DD-PBE0 on HSE06 geometries predicts that a Ga-vacancy complex (Ga(Si)–Va(Si)) in silicon-I (charge 0, spin 1/2, about Cs symmetry, nucleus: Si with 4 Si at 2.35 to 2.37 Å, 5.95 Å from the atom with the most spin, mean of 2 alike) (remark: the isotropic part lacks core polarization) has an isotropic ²⁹Si hyperfine parameter A_iso of -14.5 MHz and an axial component b of the ²⁹Si hyperfine tensor (A∥ = a + 2b) of -3.25 MHz.